Simulation summary

crystal  symmetry  case  method  remark  result
rhombohedral NbS2H  R3m, #160  -  DD-RSH-CAM  -  theoretical electronic band gap 2.4 eV
Pd4Au5  C2/m  -  r²SCAN  doubtful: two programs disagree under PBEsol  imaginary part of the refractive index at 589 nm 3.566; refractive index n (λ = 193 nm) 1.422
BaGa2In2O7  R32  -  N12  -  average electron effective mass 0.48 m_0
rhombohedral Co4Ag  R-3m, #166  -  HSE  -  total magnetic moment per atom 1.5 Bohr magnetons per atom
monoclinic CrPtPdNi  P2/m, #10  biaxially strained by -1.6% in the (010) plane  GGA-PBEsol  -  maximum first-shell bond length around platinum 2.732 Å; strain component in the direction normal to (010) 1.576 %
monoclinic Hg4SSeTe2  C2/m, #12  -  r²SCAN  -  electronic density of states near the Fermi level (within about 0.2 eV) 0.536 states/eV per atom
Cs4Au2PSb  Amm2  -  HSE  -  cell volume per atom 40 Å³/atom
orthorhombic Sn2SeTe  Pmn21, #31  -  GW (G0W0 from PBEsol)  -  theoretical lowest direct band-gap energy E_dir 0.984 eV
rhombohedral CdMoF6  R-3, #148  -  r²SCAN  -  cell volume per atom 15 Å³/atom
tetragonal MnAu9Cu2  P4/mmm, #123  -  PBEsol+DMFT  -  largest screened d-shell local moment in the paramagnetic phase 3.992 Bohr magnetons; maximum short-time (τ = 0) d-shell moment 4.063 Bohr magnetons
monoclinic C4H7BrINTe2  Cc, #9  at 3 GPa  HSE  -  average electron effective mass 1.57 m_0
rhombohedral PbZn3Se4  R3m, #160  -  PET-OMAD-S (machine-learned potential)  -  formation enthalpy -0.5 eV atom⁻¹